First-principles data

Crystal & Case & Method & Remark & Area-normalised count of contacts from film titanium to electrode nitrogen [per nm²] & d_min(Ti_film–N_electrode) [angstrom] & Average Ti(film)–N(electrode) contact distance [angstrom] & Area-normalised count of contacts from film titanium to electrode vanadium [per nm²] & Shortest contact distance between film Ti and electrode V atoms [angstrom] & Average Ti(film)–V(electrode) contact distance [angstrom] \\
\hline
tetragonal P4mm PbZr₀.₅Ti₀.₅O₃(001) slab between two VN(001) contacts held at the same potential & 17 cation planes thick, ending in (Zr,Ti)O2, ordered alloy, rock-salt VN strained to fit the film, abrupt single-domain model, at the interface that the polarization points away from & r2SCAN+rVV10 & not checked against measurements & 3.1 & 2.27 & 2.27 & 12.6 & 3.10 & 3.10 \\